Simulation summary

With N12, we obtain for a C_i^{0} center in intermetallic HfFe5 (space group F-43m) (Fe-rich limit, 24-atom supercell) (remark: doubtful: it includes the strain energy of another functional's geometry) an E_f of 0.54 eV. Calculations on a neutral In vacancy (site 4 of 4) in In4Ga4As7Sb (space group Pm) (32-atom cell, from the pure elements) with r2SCAN meta-GGA (remark: doubtful) yield an E_f of 3.44 eV. Calculations on the (100) surface of BaI4 (barium iodide) (space group P-1) (t_film = 11.5 Å) with DFT (PBEsol) yield an IP of 5.88 eV. Calculations on Ge1 Ir2 La1 Si1 (space group I212121) with DFT (PBEsol) yield an electronic DOS in a window of about ±0.4 eV centered on the Fermi energy of 0.536 states/eV per atom and a ΔH_mix relative to LaIr2Ge2 (P4/nmm) and LaIr2Si2 (P4/nmm) of 3.020 meV per atom. Calculations on Br4 Cl2 Se1 Tl2 (space group I4/m) with r2SCAN meta-GGA (remark: doubtful: it includes the strain energy of another functional's geometry) yield an enthalpy of formation of -0.72 eV/atom. Calculations on intermetallic NbPtCu3Ni (space group R3m) with DFT (PBEsol) yield a cell volume per atom of 12.5 A^3/atom. Calculations on a Sb_Cr center in intermetallic CrAl3 (space group I4/mmm) (1/8 substitution) with MACE-MPA-0 (machine-learned potential) yield a substitution energy E_sub of 2.58 eV. Calculations on Sb substituting for Ir in IrGe4 (space group P3121) (1 in 6) with r2SCAN+SOC yield an electronic DOS in a window of about ±0.4 eV centered on the Fermi energy of 0.279 states/eV per atom. With DFT (PBEsol), we obtain for Ga1 Ge1 In1 Te3 (space group Fmm2) an electronic DOS in a window of about ±0.4 eV centered on the Fermi energy of 0.376 states/eV per atom. With mBEEF, we obtain for intermetallic EuIrPt (space group Imma) (remark: doubtful: it includes the strain energy of another functional's geometry) a ΔH_mix relative to EuPt2 (Fd-3m) and EuIr2 (Fd-3m) of 10.55 meV per atom. With DFT (PBEsol), we obtain for YTaN2O (space group Pmc21) a CBM effective mass of 0.59 m0. With BEEF-vdW, we obtain for Ti2WGe2 (titanium tungsten germanide) (space group P4/mbm) an electronic DOS in a window of about ±0.2 eV centered on the Fermi energy of 0.395 states/eV per atom.